First-principles data

compound; space group; case; method; remark; result
clean p(2×2)-reconstructed Ge(100) surface with asymmetric dimers; -; band of the umbrella of CH3 bonded to N (4 modes per cell) at the reacting site after the step Hf(NEtMe)4 → Hf(NEtMe)3* + NEtMe*, supercell cross-section 1.3 nm²; PBEsol; "another conformer than in r2SCAN+rVV10; the product may have lower forms"; intensity-weighted harmonic frequency ΣI_iω_i/ΣI_i 1359 1/cm
(0001)-oriented α-Al₂O₃ with a hydroxylated surface (15.3 bridging OH sites/nm²); -; band of the O-H stretch of hydrogen-bonded OH bonded to two Al and Hf (2 modes per cell) at the reacting site before the step O-H* + O-Hf(OH)3* → (O)2Hf(OH)2* + H2O (earlier: HfCl4 binds at O-H and loses Cl as HCl, then H2O replaces the grafted group's Cl with OH, releasing HCl (three times)), supercell cross-section 1.4 nm²; PBEsol; such values missed their lab check in r2SCAN+rVV10; intensity-weighted harmonic frequency ΣI_iω_i/ΣI_i 3236 1/cm
a-SiO₂ surface at a coverage of 4.1 OH/nm²; -; "band of the Si-O stretch of OH bonded to Si (the lower in wavenumber of 2 such; one mode per cell) at the reacting site after the step O-H* + SiMe3(NC4H8) → O-SiMe2(NC4H8)* + CH4, supercell cross-section 1.5 nm²"; rev-vdW-DF2; "such values missed their lab check in r2SCAN+rVV10; one small patch, and a learned potential made the glass; the product may have lower forms"; harmonic vibrational frequency 904 1/cm
ZB InP; -; Hᵢ-N_{P}, charge +1, C3v symmetry, local vibrational mode: the highest of 4, mainly a stretch of N-H; PBEsol at r²SCAN's lattice; -; harmonic vibrational frequency (64-site supercell, single k-point) 3248 1/cm
β-Si₃N₄(0001) with 6.0 OH/nm² and 6.0 NH/nm²; -; "band of the torsion of CH3 bonded to N (mixed with the skeletal bend at Hf bonded to three N and O; 3 modes per cell) at the reacting site after the step O-H* + Hf(NMe2)4 → O-Hf(NMe2)3* + HNMe2, supercell cross-section 1.5 nm²"; rev-vdW-DF2; "such values missed their lab check in r2SCAN+rVV10; the product may have lower forms; less sure, as it couples to atoms that were held"; intensity-weighted harmonic frequency ΣI_iω_i/ΣI_i 311 1/cm
Si(110) surface with all other sites capped by H; -; band of the antisymmetric deformation of GeH3 bonded to Ge (4 modes per cell) at the reacting site after the step Ge2H6(g) → GeH3* + GeH3* (at two bonded surface atoms (bare Ge and bare Ge)), supercell cross-section 1.3 nm²; PBEsol; the product may have lower forms; intensity-weighted harmonic frequency ΣI_iω_i/ΣI_i 831 1/cm
a-InGaZnO₄ surface at a coverage of 6.9 OH/nm²; -; band of the Ga-O stretch of OH bonded to Ga and Mo (one mode per cell) at the reacting site after the step O-H* + MoO2Cl2 → O-MoO2Cl* + HCl, supercell cross-section 1.2 nm²; r²SCAN+rVV10; "such values missed their lab check in r2SCAN+rVV10; one small patch, and a learned potential made the glass; the product may have lower forms"; "harmonic vibrational frequency 584 1/cm; harmonic frequency with H replaced by D 556 1/cm"
bixbyite In₂O₃; -; Si_{In}-Al_{In}, charge +1, C1 symmetry, local vibrational mode: the 3rd highest of 8 found about its light atoms, mainly a stretch of O-Si; r2SCAN; "its lab check passed, but had no case like this; the structure may be metastable in r2SCAN; the defect has a further local mode, which wasn't calculated"; "harmonic frequency 755 1/cm; harmonic wavenumber for ²⁸Si → ³⁰Si isotopic substitution at the Si atom of the defect 748 1/cm; ¹⁸O-labelled mode wavenumber in the harmonic approximation (label replacing one ¹⁶O at 1.70 Å from the Si of the defect) 728 1/cm"
zircon-type ZrSiO₄; -; Hᵢ-Hᵢ, charge 0, C2 symmetry, local vibrational mode: the highest of 2, mainly a stretch of H-H; PBEsol at r²SCAN's lattice; -; harmonic frequency 4112 1/cm
bare (110)-oriented Ta; -; "band of the C-C stretch of CH bonded to two C and Ru (mixed with the bend of CH bonded to two C and Ru; the higher in wavenumber of 2 such; 2 modes per cell) at the reacting site after the step RuCp2 → Ru(C5H5)* + C5H5*, supercell cross-section 1.2 nm²"; rev-vdW-DF2; "such values missed their lab check in r2SCAN+rVV10; the product may have lower forms"; intensity-weighted harmonic frequency ΣI_iω_i/ΣI_i 1333 1/cm
Ir(111) covered by a quarter monolayer of fcc-hollow O in a (2×2) structure; -; "band of the bend of CH bonded to two C and Ru (mixed with the skeletal bend at CH bonded to two C and Ru; the 6th highest in wavenumber of 6 such; 5 modes per cell) at the reacting site after the step RuCp2 → Ru(C5H5)* + C5H5*, supercell cross-section 1.0 nm²"; PBEsol; "such values missed their lab check in r2SCAN+rVV10; the product may have lower forms"; intensity-weighted harmonic frequency ΣI_iω_i/ΣI_i 786 1/cm
MgO(111) covered with bridging OH at 13.1 per square nanometre; -; "band of the O-H stretch of hydrogen-bonded OH bonded to three Mg (the lower in wavenumber of 2 such; one mode per cell) at the reacting site after the step O-H* + Hf(NMe2)4 → O-Hf(NMe2)3* + HNMe2, supercell cross-section 0.9 nm²"; rev-vdW-DF2; "such values missed their lab check in r2SCAN+rVV10; the product may have lower forms"; harmonic vibrational frequency 3304 1/cm
(001) facet of monoclinic HfO₂ hydroxylated to 7.6 bridging OH sites per nm²; -; "band of the O-H stretch of hydrogen-bonded OH bonded to two Hf (the higher in wavenumber of 2 such; one mode per cell) at the reacting site before the step O-H* + O-HfCl3* → (O)2HfCl2* + HCl (earlier: HfCl4 binds at O-H and loses Cl as HCl; one surface proton had also moved), supercell cross-section 1.1 nm²"; PBEsol; such values missed their lab check in r2SCAN+rVV10; harmonic vibrational frequency 3394 1/cm
bare (111)-oriented Rh; -; "band of the twist of NH2 bonded to N and Rh (mixed with the rock of NH2 bonded to N and Rh; one mode per cell) at the reacting site after the step N2H4 → NHNH2* + H* (N2H4 dissociates at a bond to H), supercell cross-section 1.0 nm²"; PBEsol; "such values missed their lab check in r2SCAN+rVV10; the product may have lower forms"; harmonic vibrational frequency 1178 1/cm
wurtzite GaN; P63mc; S on N's site next to a vacancy of N, charge +1, C1 symmetry, local vibrational mode: the 3rd highest of 3, in a phonon gap; HSE06 at r²SCAN's lattice; its lab check passed, but had no case like this; harmonic frequency 362 1/cm
hexagonal GeO₂; -; P_{Ge}-Hf_{Ge}, charge +1, C1 symmetry, local vibrational mode: the 6th highest of 9, in a phonon gap; r2SCAN; its lab check passed, but had no case like this; harmonic frequency 657 1/cm
HfZrO₄; Pc, no. 7; N_{O}-La_{Hf}, polar orthorhombic phase, Hf and Zr in alternate (001) planes, charge +2, at a 4-fold site of O, C1 symmetry, local vibrational mode: the 2nd highest of 2; RPBE at r²SCAN's lattice; "its lab check passed, but had no case like this; may lie within the host's longitudinal optical band"; harmonic frequency 781 1/cm
bare (110)-oriented Mo; -; "band of the rock of CH3 bonded to three Mo (mixed with the torsion of CH3 bonded to three Mo; the lower in wavenumber of 2 such; one mode per cell) at the reacting site after the step AlMe3 → AlMe2* + Me*, supercell cross-section 1.1 nm²"; rev-vdW-DF2; "such values missed their lab check in r2SCAN+rVV10; the product may have lower forms"; harmonic vibrational frequency 452 1/cm
zinc-blende GaP; F-43m; Be on Ga's site, charge -1, Td symmetry, local vibrational mode: the 2nd highest of 3, mostly of atoms other than the defect's Be, in a phonon gap; PBEsol at r²SCAN's lattice; its lab check passed, but had no case like this; harmonic vibrational frequency (64-site supercell, single k-point) 310 1/cm
bare Al(111); -; "band of the C-H stretch of CH bonded to Al and two C (mixed with the C-H stretch of CH bonded to two C; one mode per cell) at the reacting site after the step RuCp2 → Ru(C5H5)* + C5H5*, 1.1 nm² cell"; PBEsol; "such values missed their lab check in r2SCAN+rVV10; the product may have lower forms"; harmonic vibrational frequency 3094 1/cm
bare (0001)-oriented Ru; -; "band of the C-H stretch of CH2 bonded to C and two Ru (the lower in wavenumber of 2 such; 2 modes per cell) at the reacting site after the step Et* → CH2=CH2* + H* (earlier: Et is adsorbed alone), supercell cross-section 1.0 nm²"; rev-vdW-DF2; "such values missed their lab check in r2SCAN+rVV10; the product may have lower forms"; intensity-weighted harmonic frequency ΣI_iω_i/ΣI_i 2434 1/cm
C; Fd-3m; Al on C's site next to B on C's site, charge +1, nearly C3v symmetry, local vibrational mode: the highest of 2; r2SCAN; -; "harmonic frequency 1374 1/cm; harmonic wavenumber ν̃ after ¹¹B → ¹⁰B isotope substitution of the defect boron atom 1395 1/cm"
B3 AlAs; -; Hᵢ-C_{As}, charge -2, C2v symmetry, local vibrational mode: the highest of 14, an asymmetric Al-H-Al stretch; RPBE at r²SCAN's lattice; -; harmonic vibrational frequency (64-site supercell, single k-point) 1193 1/cm
OH/H-terminated AlN(101̄0) (one OH on each surface Al, one H on each surface N); -; band of the O-H stretch of weakly hydrogen-bonded OH bonded to Al (one mode per cell) at the reacting site after the step O-H* + SiMe3(NMe2) → O-SiMe3* + HNMe2, supercell cross-section 0.9 nm²; PBEsol; the product may have lower forms; harmonic vibrational frequency 3663 1/cm